LaZnAl (space group Ima2) / r2SCAN / CIE L*: 81 / a* (CIELAB colour): 0.00 / b*: -3 / CIE 1976 a,b chroma: 3
tetragonal calcium indium arsenide CaInAs (space group P4/nmm) / r2SCAN+rVV10 / CIE L*: 67 / a* (CIELAB colour): -1 / b*: 4 / CIE 1976 a,b chroma: 4
tetragonal calcium platinum copper nitride Ca$_2$PtCuN (space group P4/mmm) / r2SCAN / CIE L*: 78 / a* (CIELAB colour): -2 / b*: 1 / CIE 1976 a,b chroma: 2
tetragonal copper tin sulfide Cu$_8$SnS$_8$ (space group P$\bar{4}$m2) / r2SCAN / CIE L*: 44 / a* (CIELAB colour): -7 / b*: -7 / CIE 1976 a,b chroma: 10
orthorhombic yttrium rhodium selenide Y$_2$RhSe (space group Cmcm) / r2SCAN / CIE L*: 72 / a* (CIELAB colour): 4 / b*: 11 / CIE 1976 a,b chroma: 12
orthorhombic yttrium scandium selenide Y$_2$ScSe$_3$ (space group Immm) / r2SCAN / CIE L*: 77 / a* (CIELAB colour): -1 / b*: 52 / CIE 1976 a,b chroma: 52
α-UB$_2$C / r2SCAN / CIE L*: 74 / a* (CIELAB colour): 2 / b*: 2 / CIE 1976 a,b chroma: 3
TbZn (space group Pm-3m) / r2SCAN / CIE L*: 77 / a* (CIELAB colour): 1 / b*: 1 / CIE 1976 a,b chroma: 2
tetragonal intermetallic CaY$_4$Al$_5$ (space group P4/mmm) / r2SCAN / CIE L*: 82 / a* (CIELAB colour): -1 / b*: 1 / CIE 1976 a,b chroma: 2
tetragonal intermetallic VCo$_3$In$_2$ (space group P4/mmm) / r2SCAN / CIE L*: 78 / a* (CIELAB colour): -2 / b*: -1 / CIE 1976 a,b chroma: 2
cubic Laves phase Pd$_2$Sr (space group Fd$\bar{3}$m) / r2SCAN / CIE L*: 81 / a* (CIELAB colour): -5 / b*: 12 / CIE 1976 a,b chroma: 13
rhombohedral intermetallic Mg$_4$Ag$_3$Au (space group R$\bar{3}$m) / r2SCAN / CIE L*: 92 / a* (CIELAB colour): -4 / b*: -3 / CIE 1976 a,b chroma: 5
cubic intermetallic HfMnCo$_4$ (space group F$\bar{4}$3m) / r2SCAN / CIE L*: 81 / a* (CIELAB colour): 2 / b*: 4 / CIE 1976 a,b chroma: 4
Hf3Rh2Au3 (space group P-62m) / r2SCAN / CIE L*: 74 / a* (CIELAB colour): 8 / b*: 2 / CIE 1976 a,b chroma: 8
MgPtIn4 (space group Cmcm) / r2SCAN / CIE L*: 88 / a* (CIELAB colour): -1 / b*: -1 / CIE 1976 a,b chroma: 1
tetragonal intermetallic CaPd$_4$Ag$_2$ (space group I4/mmm) / r2SCAN / CIE L*: 75 / a* (CIELAB colour): 1 / b*: 4 / CIE 1976 a,b chroma: 4